DFT results

Within HSE06, a (100) slab of Ba2MgP2 (space group Cmc2_1) (8.9 Å film) is found to have a calculated band gap Eg of 1.2 eV. Within r2SCAN, LaAg6Al2 (space group P4/mmm) is found to have a unit cell dimension a of 4.560 Å and a cell length c of 8.537 Å. Within PBEsol, Cl on the Se site (ClSe) (site 1 of 4) in CdZn5S2Se4 (space group P3m1) (1 in 12) is found to have a substitution energy of 1.1 eV. Neutral interstitial O (O_i) in CoCrFeO4 (space group Imma) (28-atom cell, from the pure elements) was studied in HSE06 (remark: not the ground state; doubtful: it includes the strain energy of another functional's geometry), where its E_f equals 2.6 eV. A neutral As vacancy (site 2 of 2) in Ti2As (space group P31m) (54-atom cell, As-rich) was studied in r2SCAN+D3(BJ), where its E_f equals 3.7 eV. Within HISS, a neutral Se-site vacancy (VSe) (next to 2 Hf and 1 Sn) in a sheet of HfSn2S2Se4 (27-atom cell) (remark: doubtful) is found to have a conduction band minimum below the vacuum level of 5.1 eV. Neutral Sn on the S site (SnS) (site 2 of 6) in HfSnS3Te (space group Cm) (24-atom cell) was studied in HSE06+D3(BJ), where its density of states N(E) averaged over approximately EF ± 0.4 eV equals 0.074 states/eV per atom. Cr5Fe3 (space group Cmmm) was studied in PBEsol, where its incompressibility equals 255 GPa.